{"compound": "Mg2Cd2S2TeSe", "space_group": "No. 6", "method": "HSE06 hybrid DFT", "remark": "doubtful: it includes the strain energy of another functional's geometry", "energy of mixing from MgCdSSe and MgCdSTe in the Pmc21 structure [meV/atom]": 8.550}